[HSE06//r2SCAN+rVV10] α-Al2O3(1-102) (initially bare) at a coverage of 4.1 HBr/nm², reaction HBr(g) → HBr(surface, split or whole), simulation cell with a 1.22 nm² cross-section parallel to the surface (remark: not checked against measurements): mean reaction energy (from zero up to this coverage) = -1.71 eV, mean reaction energy (from 1.6 per nm² up to this coverage) = -1.68 eV
[HISS] wurtzite GaN [P63mc], Ge on Ga's site next to Li on Ga's site, net spin 2 μB at charge +1 and 1 μB at charge 0: mass-weighted displacement ΔQ between the charge states (+1/0) = 1.96 amu^½ Å, largest displacement of an atom between the charge states (+1/0) = 0.27 Å
[HSE06] germanium, substitutional Au (remark: an unsure finite-size correction; unreliable, as a larger cell changes the relaxation energy greatly; this method missed its lab check on levels): relaxation energy (electron capture at charge 0) = 0.18 eV
[optB88-vdW//rev-vdW-DF2] reaction Rh(cod)(Cp)* → Rh(cyclo[CCH2CH2CHCHCH2CH2CH])(Cp)* + H* on Rh(211) precovered with 7.9 O per nm², 1.78 nm² cell, cod: 1,5-cyclooctadiene (remark: the same calculation in rev-vdW-DF2 missed its lab check on clean surfaces' barriers; the barrier may be too high, as the path starts above the reactants' lowest state; the layer rearranges into a higher form than its reference, and a lower one may exist): energy of the transition state relative to the gas-phase reactant = -0.16 eV, energy of the transition state less that on the clean surface, both relative to the gas = 2.49 eV